First-principles data

1. rock-salt RbBr (Fm-3m): rev-vdW-DF2 unit-cell parameter a 6.872 angstrom; vs experiment: a = 6.85 Å (rock-salt, 298 K)